Simulation summary

## orthorhombic Pca2_1 Hf0.5Zr0.5O2 with Y and Ti on 6.25% and 3.12% of the cation sites and compensating V_O on 1.56% of the O sites, no applied stress, Zr15Hf14Y2TiO63 quasirandom supercell (one configuration), homogeneous reversal via polar-spacer layer interchange
LDA results
remark: the same calculation in r2SCAN+rVV10 missed its lab check; real films switch at far lower fields
intrinsic coercive field from the path's steepest slope (forward): 8.1 MV/cm
intrinsic coercive field from the path's steepest slope (backward): 7.3 MV/cm

## Si(111) with all top-layer Si atoms singly H-terminated, reaction Si-H* + BCl3 → Si-BCl2* + HCl (ligand exchange on a hydrogen-ended surface), 1.15 nm² supercell
r2SCAN+rVV10 results
change in the cell's outward dipole (at the transition state, from the surface before the step): -0.30 e Å
Hirshfeld charge of the reacting Si atom (at the transition state): 0.05 e
Hirshfeld charge of the reacting H atom (at the transition state): 0.01 e
Hirshfeld charge of the reacting B atom (at the transition state): 0.07 e
Hirshfeld charge of the reacting Cl atom (at the transition state): -0.08 e
change in the cell's outward dipole (after the step, with any gaseous product gone, from the surface before the step): -0.06 e Å

## CoSi (space group P213)
r²SCAN results
mean Bader charge of Co: -0.54 e
mean Bader charge of Si: 0.54 e

## wet-etch step in which aqueous OH⁻ breaks the Ge-H bond of SiGe (modeled as the cluster Ge(GeH3)2(SiH3)-H), adduct-free direct alternative to the lowest reaction path identified, at 1 M etchant with 3 more explicit waters
PBE0-D3(BJ)/SMD//B3LYP-D4 results
remark: this method missed its lab check; ωB97M-V's barriers for Ge and SiGe are far above those from measured etch rates
Gibbs energy barrier at 25 °C (largest rise from the reactants or any minimum reached first): 129.9 kJ/mol

## wurtzite GaN (space group P63mc), Rh on Ga's site, charge +2, no free-carrier scattering, 1e20 defects/cm³, averaged over directions
HSE06 (partly with r2SCAN force constants) + T-matrix and Boltzmann transport results
remark: the same calculation in r2SCAN missed its lab check on dopants that give free carriers; the defect's scattering is probably a little low; from a small supercell, whose images affect the defect strongly
reduction of the lattice thermal conductivity at 300 K: 43 %
added thermal resistivity at 300 K: 3.2 m K/kW

## gaseous CuI2, name: copper diiodide
CCSD(T)//ωB97X-D3(BJ) results
remark: not checked against measurements; probably a little low, as the bonds to iodine come out too short
vertical electron affinity: 4.25 eV
anion vertical detachment energy: 4.38 eV

## dissociative ionization of gas-phase TiCl2Br2 by electron impact to give TiCl2Br⁺ + Br + 2e⁻
ωB97M-V//ωB97X-D3(BJ) results
remark: not checked against measurements
thermochemical threshold energy at 0 K: 11.94 eV

## homonuclear pair of neutral palladium atoms in isolation, lowest-energy electronic solution found, vs. two non-interacting atoms
scalar-relativistic PBE0 results
remark: not checked against measurements
interaction energy (2.4 Å apart): -0.857 eV

## aqueous cleavage of the Si-O bond of Si(C3H7)(OH)2-OSiH3 (a cluster model of a low-k film or a silane's monolayer) by HF, explicit solvation by 3 further H2O, 1 mol dm⁻³ etchant, by an associative mechanism
PBE0-D3(BJ)/SMD//B3LYP-D4 results
remark: this method missed its lab check; the change with temperature is unreliable
log10 of the Eyring rate per bond in s⁻¹ (80 °C, 1 mol/L of etchant): 1.3

## aqueous GaCl2(H2O)-SbH2 + HCl reaction (Ga–Sb cleavage, GaSb cluster model), route starting with metal binding of the new group, in 1 M pre-associated etchant with 3 extra explicit solvent waters
PBE0-D3(BJ)/SMD//B3LYP-D4 results
remark: this method missed its lab check; includes the metal's uptake of water; the metal may hold too few waters
Gibbs energy of the reactant complex relative to the separated reactants (25 °C): 3.9 kJ/mol
Gibbs energy of the first transition state relative to the separated reactants (Ga-Cl forms and Ga-O breaks, 25 °C): 38.8 kJ/mol
Gibbs energy of the first intermediate relative to the separated reactants (with the bond whole and a new group other than water on the metal, 25 °C): -18.3 kJ/mol
Gibbs energy of the second transition state relative to the separated reactants (H transfer, 25 °C): 48.7 kJ/mol
Gibbs energy of the second intermediate relative to the separated reactants (with the bond whole and a new group other than water on the metal, 25 °C): 29.3 kJ/mol
Gibbs energy of the third transition state relative to the separated reactants (Ga-Sb breaks, 25 °C): 50.7 kJ/mol

## gaseous Pt(CO)2(OH2), name: aquadicarbonylplatinum
ωB97M-V//ωB97X-D3(BJ) results
remark: not checked against measurements; a structure keeps a stray imaginary mode
adiabatic ionization energy: 7.75 eV

## (001)-oriented polar orthorhombic HfO2 (space group Pca2_1) between short-circuited nitrogen-terminated MoN(0001) electrodes, 8 cation planes thick, NiAs-type MoN strained to fit the film, abrupt single-domain model, polarization counted from cubic fluorite, polarity named as it started, at the interface that the polarization points toward
r2SCAN+rVV10 results
remark: not checked against measurements; the electrode is strained by up to 5.7%; the film didn't stay uniform, so its phase and any polarization are only the starting ones; an electrode reconstructed; the film reconstructed here
areal density of contacts from the film's O to the electrode's Mo: 1.3 per nm²
shortest length of contacts from the film's O to the electrode's Mo: 1.97 Å
mean length of contacts from the film's O to the electrode's Mo: 1.97 Å
areal density of contacts from the film's Hf to the electrode's N: 15.3 per nm²
shortest length of contacts from the film's Hf to the electrode's N: 2.11 Å
mean length of contacts from the film's Hf to the electrode's N: 2.44 Å